Calculated properties

With transition-state theory on HSE06-D3(BJ)//r²SCAN+rVV10, we obtain for the etch step (*Ge)2(*GeI)GeI + HF(g) → (*Ge)2GeIF + *GeHI (HF breaking the Ge-Ge dimer bond) on germanium (100)-(2×1) with a single iodine on each dimer atom (1.28 nm² slab cell) (remark: r2SCAN+rVV10 missed its lab check on barriers; a lower path may exist) a log10 of the rate of crossing the barrier in s⁻¹ (from the gas at 1 Torr, per free site, 25 °C) of -32.1, a log10 of the rate of crossing the barrier in s⁻¹ (from the gas at 1 Torr, per free site, 250 °C) of -17.0, a log10 of the rate of crossing the barrier in s⁻¹ (from the gas at 1 Torr, per free site, 600 °C) of -8.9, a log10 of the rate constant of crossing the barrier in s⁻¹ (from the adsorbed state, 25 °C) of -26.7 and a log10 of the rate constant of crossing the barrier in s⁻¹ (from the adsorbed state, 250 °C) of -10.5.

With transition-state theory on HSE06-D3(BJ)//r²SCAN+rVV10 with a ωB97M-V cluster correction, we obtain for the reaction O-SiH(NMe2)2* + H2O → O-Si(NMe2)2(OH)* + H2 (co-reactant's ligand exchange; following O-H* + SiH(NMe2)3 → O-SiH(NMe2)2* + HNMe2; the grafted Si is bonded to one O of the surface) on α-cristobalite SiO2(101) with 4.9 single silanols per nm² (1.63 nm² cell) (remark: r2SCAN+rVV10 missed its lab check on barriers; a higher saddle may lie on the way) a log10 of the rate of crossing the barrier in s⁻¹ (from the gas at 1 Torr, per free site, 100 °C) of -14.8, a log10 of the rate of crossing the barrier in s⁻¹ (from the gas at 1 Torr, per free site, 200 °C) of -11.4, a log10 of the rate of crossing the barrier in s⁻¹ (from the gas at 1 Torr, per free site, 300 °C) of -9.2, a log10 of the rate of crossing the barrier in s⁻¹ (from the gas at 1 Torr, per free site, 400 °C) of -7.6, a log10 of the rate constant of crossing the barrier in s⁻¹ (from the adsorbed state, 100 °C) of -12.4 and a log10 of the rate constant of crossing the barrier in s⁻¹ (from the adsorbed state, 200 °C) of -7.3.